Computed values

* face-centered cubic cobalt metal, substitutional Mo atom (Mo_Co): RPBE on-site magnetic moment of the solute -0.4 μ_B, difference in total spin moment between the defective and perfect supercells, M(defect) − M(perfect) -3.7 μ_B